Computed values

Crystal  Space group  System  Theory  Result
Li$_{2}$ReCl$_{6}$  P$\bar{3}$1m, #162  keeping the Li$_{2}$ReBr$_{6}$ lattice  LDA  bulk modulus 4 GPa
Y$_{2}$Zr$_{2}$Rh$_{3}$  R$\bar{3}$m, #166  -  r²SCAN  V/N 21.3 A^3/atom
Y$_{2}$AsTe  R$\bar{3}$m, #166  -  TM  V/N 26.3 A^3/atom
hexagonal CuS  -  -  rSCAN  N(E) within ~0.4 eV of E$_{F}$ 0.318 states/eV per atom